Simulation summary

Within DFT-r2SCAN, CaLa$_{2}$Mg$_{3}$ intermetallic [No. 123] is found to have a principal component of the electric field gradient at the calcium site of -0.89 ×10²¹ V/m², an asymmetry parameter of the electric field gradient at Ca of 0.00, a magnitude of the Ca quadrupole coupling constant of 0.883 MHz, a Ca NQR frequency ν$_{NQR}$ (highest line) of 0.189 MHz, a principal component of the electric field gradient at the lanthanum site of 1.14 ×10²¹ V/m² and an asymmetry parameter of the electric field gradient at La of 0.00.